Calculated properties

1. (La, Al) co-substituted perovskite BaTiO$_3$ (6 La on Ba sites and 6 Al on Ti sites per 8 formula units), one quasi-random realization, no residual stress: PBEsol (remark: not checked against measurements) energy relative to 0.25 perovskite BaTiO3 + 0.75 perovskite LaAlO3 106.6 meV per formula unit